Calculated properties

- Ca₂MgPb₂Sr(100) surface [Pmn2₁], d_slab = 10.2 Å: GGA-PBEsol (remark: doubtful: it includes the strain energy of another functional's geometry) surface formation energy 0.7 J/m²
- CuInSTe [R3m]: PET-OMAD-S (machine-learned potential) C44 14.93 GPa, VRH Poisson's ratio 0.379, longitudinal sound velocity vl (polycrystalline) 3.716 km/s, S-wave velocity of the polycrystalline material 1.638 km/s, θD^el 186.9 K
- GaInLi₃ [R3m]: GGA-PBEsol cell length a 4.525 Å, lattice parameter c 14.14 Å, ρ 4.080 g/cm³, mean nearest-neighbor separation 2.741 Å, min. internuclear distance 2.720 Å
- BiGe₂Sb₃Te₈ [Pm], 2D sheet, number of layers: 1: GGA-PBE (remark: doubtful) ionization energy 5.2 eV
- AlH3 [Pnnm], (010) surface, 3.7 Å film: LDA (remark: doubtful: it includes the strain energy of another functional's geometry) surface formation energy 0.6 J/m²
- zinc-blende Si₀.₅Ge₀.₅, neutral antisite silicon on the germanium sublattice (SiGe), simulation box of 32 atoms: HSE06@PBE (remark: doubtful: the k-points may have missed a band edge, or a crossing of bands) calculated widest band gap in the vicinity of the Fermi level 1.157 eV, calculated electronic gap between occupied and empty levels 1.157 eV [lab value: Si0.5Ge0.5 (alloy, amorphous): optical gap 1.45 eV (film, hydrogenated a-Si,Ge:H, about 50 at.% Ge, glow discharge, Tauc plot)]
- ordered Sn₀.₅Ge₀.₅S₀.₅Se₀.₅ [R3m]: r²SCAN cell volume per atom 25 Å^3/atom
- B2 RhY: GGA-PBE DOS within ~0.2 eV of EF 0.522 states/eV per atom
- In2GaAlO6 [P-6m2], neutral Ga-on-In antisite, 30-atom cell, from the pure elements: GGA-PBEsol defect formation energy -0.4 eV
- Li₄N₂Sr(110) surface [I4₁/amd], d_slab = 5.4 Å: vdW-DF-cx ionization energy 2.4 eV
- PbSnTe₂(110) surface [P4/mmm], d_slab = 6.4 Å: LAK (remark: doubtful: it includes the strain energy of another functional's geometry) surface formation energy 0.1 J/m²
- MnBiSbTe4 [R3m], sheet, 1 layer: LDA ionization energy 4.7 eV